Calculated properties

When a two-dimensional (2D) nanosheet of MoReS2Se2 [Pm, no. 6] (layer count 2) is calculated with TASK, the work function φ is 4.17 eV.

When RbBa2TaO5 (100) [Immm, no. 71] (4.0-Å-thick slab) is calculated with HSE03, the IP is 4.28 eV.

When Rb2K4Tl2SeCl7 [C2/m, no. 12] (close dopant pair) is calculated with Hartree-Fock (remark: doubtful: it includes the strain energy of another functional's geometry), the pair interaction energy E_int (negative values indicate attraction) is 0.758 eV.

We ran WC on a neutral La vacancy (next to 3 Ge and 3 Te) in La6Ge2Te3S [P-1] (36-atom cell, from the pure elements) (remark: doubtful: it includes the strain energy of another functional's geometry) and found that its defect formation energy is 4.43 eV.

When strontium substituting for lanthanum (Sr_{La}) in MgLaRhGe2 [I-4m2, no. 119] (substitution level 1/5) is calculated with r2SCAN, the unit-cell edge length a is 4.216 Å, the unit cell dimension c is 11.20 Å, the ⟨d_NN⟩ (dopant site, 16-fold coordination) is 3.384 Å and the change in cell volume per atom is 0.456 %.

We ran r²SCAN+SOC on Au2AgInSb [P3m1, no. 156] and found that its mean density of states in a window of roughly ±0.4 eV centred on E_F is 0.372 states/eV per atom.

When Ag2CuSbSe4 [I-42m, no. 121] is calculated with HISS (remark: doubtful), the calculated E_g is 0.38 eV.

When Hf3Pt [Pm-3n, no. 223] is calculated with PBEsol, the atomic volume is 18.9 Å³ per atom.

When BaGeP2 [I-42d, no. 122] is calculated with r2SCAN, the m_h* (harmonic average over directions) is 0.406 mₑ, the polycrystalline shear modulus in the Voigt-Reuss-Hill approximation is 25.64 GPa, the VRH Young's modulus is 65.97 GPa, the stiffness matrix element C11 is 113.2 GPa, the stiffness matrix element C12 is 51.59 GPa and the stiffness matrix element C13 is 30.70 GPa.

We ran HSE06 on BaPtGaPbGe [Aem2, no. 39] and found that its mean density of states in a window of roughly ±0.4 eV centred on E_F is 0.315 states/eV per atom.

When rhenium substituting for tungsten (Re_{W}) in WO3 [P4/nmm, no. 129] (substitution level 1/8) is calculated with LDA (remark: doubtful: it includes the strain energy of another functional's geometry), the substitution energy is 1.91 eV.

We ran PBEsol on BaPt2CuGa4 [R-3m] and found that its mean density of states in a window of roughly ±0.2 eV centred on E_F is 0.432 states/eV per atom.